Simulation summary

We ran vdW-DF2 on monoclinic Au$_{5}$Cu$_{3}$Sn$_{8}$ in P2/m and found that its electronic density of states near the Fermi level (within about 0.4 eV) is 0.450 states/eV per atom.
When Si3C2Ge in P3m1 (at 1.5 GPa) is calculated with SCAN, the electronic density of states near the Fermi level (within about 0.4 eV) is 0.172 states/eV per atom.
We ran r²SCAN on cubic Zn$_{3}$O$_{4}$ in Fd-3m and found that its electronic density of states near the Fermi level (within about 0.4 eV) is 0.809 states/eV per atom.
We ran rev-vdW-DF2 on ZrTi2W3N6 in P3m1 and found that its electronic density of states near the Fermi level (within about 0.4 eV) is 0.403 states/eV per atom.
We ran revTPSS on orthorhombic Ag$_{7}$In$_{5}$ in Imm2 (uniaxial strain ε = +1.6% along [100]) and found that its electronic density of states near the Fermi level (within about 0.4 eV) is 0.257 states/eV per atom.
We ran PBEsol on trigonal Hf$_{3}$Mo$_{3}$C$_{2}$N$_{4}$ in P-3m1 (under 10 GPa) and found that its electronic density of states near the Fermi level (within about 0.4 eV) is 0.439 states/eV per atom.
We ran WC on WMo5N6 in C2/m (+3.38% shear strain between [100] and [001]) and found that its electronic density of states near the Fermi level (within about 0.4 eV) is 0.485 states/eV per atom.
We ran r²SCAN on orthorhombic Co$_{4}$NiSi$_{10}$ in Immm (+1.6% biaxial (001) strain at constant perpendicular cell length) and found that its electronic density of states near the Fermi level (within about 0.4 eV) is 0.284 states/eV per atom, its ΔE vs. the undeformed cell is 8.440 meV atom⁻¹ and its average in-plane stress (tensile positive) is 6.574 GPa.
We ran revTPSS on orthorhombic CrSb$_{2}$ in Pnn2 (uniaxial strain ε = -3.6% along [010]) and found that its electronic density of states near the Fermi level (within about 0.4 eV) is 0.310 states/eV per atom and its maximum atom-resolved spin moment is 2.548 Bohr magnetons. In experiments on unstrained CrSb2 (phase not stated), the ordered moment is 1.94 μB (for Cr, 4 K, neutron diffraction).
When monoclinic ZrTaTi$_{2}$Ge$_{2}$Si$_{6}$ in C2 is calculated with PBEsol, the electronic density of states near the Fermi level (within about 0.4 eV) is 0.275 states/eV per atom.
We ran PBEsol on orthorhombic Fe$_{3}$Co$_{4}$PtNi$_{4}$ in Pmm2 and found that its electronic density of states near the Fermi level (within about 0.4 eV) is 0.887 states/eV per atom, its spin polarisation in the vicinity of the Fermi level is -40.87 % and its maximum atom-resolved spin moment is 2.742 Bohr magnetons.
We ran r²SCAN on Ca2Hg2CTe in P-6 and found that its electronic density of states near the Fermi level (within about 0.4 eV) is 0.276 states/eV per atom.
When hexagonal TaTiN$_{2}$ in P-6 is calculated with PBE+rVV10L, the electronic density of states near the Fermi level (within about 0.4 eV) is 0.359 states/eV per atom.
When Fe2PtPd in Pmm2 (on the lattice of Fe2PtNi) is calculated with PBEsol, the electronic density of states near the Fermi level (within about 0.4 eV) is 0.846 states/eV per atom, the spin polarisation in the vicinity of the Fermi level is -24.51 % and the maximum atom-resolved spin moment is 2.883 Bohr magnetons.
When α-AgF$_{2}$ in Pbca is calculated with PBEsol, the electronic density of states near the Fermi level (within about 0.4 eV) is 0.538 states/eV per atom.
When MnFe2Co2Ni7 in P-4m2 is calculated with MS2, the electronic density of states near the Fermi level (within about 0.4 eV) is 0.519 states/eV per atom, the spin polarisation in the vicinity of the Fermi level is -18.39 % and the maximum atom-resolved spin moment is 3.259 Bohr magnetons.
When monoclinic Pb$_{9}$Si$_{2}$C$_{5}$ in Pm is calculated with vdW-DF-cx, the electronic density of states near the Fermi level (within about 0.4 eV) is 0.400 states/eV per atom.
We ran PBE on CuMnSb in I-4m2 (remark: doubtful: the average over energy may be far from the value at the Fermi level itself, and can even change the other way) and found that its electronic density of states near the Fermi level (within about 0.4 eV) is 0.368 states/eV per atom.
When trigonal Ta$_{2}$NbCo$_{9}$ in P-3m1 is calculated with PBE, the electronic density of states near the Fermi level (within about 0.4 eV) is 1.093 states/eV per atom.
We ran PBE on monoclinic Hf$_{5}$ZrN$_{6}$ in P2/m ([010]–[001] shear strain: +1.12%) and found that its electronic density of states near the Fermi level (within about 0.4 eV) is 0.297 states/eV per atom, its ΔE vs. the undeformed cell is 0.875 meV atom⁻¹ and its τ$_{shear}$ is 2.160 GPa.
We ran PBE on trigonal Pt$_{2}$HgSe$_{3}$ in P-3m1 and found that its electronic density of states near the Fermi level (within about 0.4 eV) is 0.184 states/eV per atom.
We ran PBE on tetragonal WFeCu$_{2}$Sb$_{2}$ in P4mm (remark: doubtful: the average over energy may be far from the value at the Fermi level itself, and can even change the other way) and found that its electronic density of states near the Fermi level (within about 0.4 eV) is 0.712 states/eV per atom.
When orthorhombic MnFe$_{3}$Ge$_{8}$ in C222 (uniaxial strain ε = +2% along [010]) is calculated with LDA, the electronic density of states near the Fermi level (within about 0.4 eV) is 0.585 states/eV per atom, the spin polarisation in the vicinity of the Fermi level is -18.86 %, the maximum atom-resolved spin moment is 1.177 Bohr magnetons, the ΔE vs. the undeformed cell is 4.163 meV atom⁻¹ and the uniaxial tensile stress (negative in compression) is 4.965 GPa.
When trigonal Mo₃ReS₇Te in P3m1, #156 is calculated with r2SCAN+rVV10, the electronic density of states near the Fermi level (within about 0.4 eV) is 0.190 states/eV per atom.